{"formula": "cubic RuSi2", "sg": "Fm-3m, cubic", "xc": "MACE-MPA-0 (machine-learned potential)", "lowest q = 0 optical phonon frequency ν_opt (minus sign if imaginary) [cm-1]": 217.4}
{"formula": "rhombohedral Pb4SnSe3Te2", "sg": "R3m, rhombohedral", "xc": "GGA-PBEsol", "volume per atom [A^3/atom]": 29.9}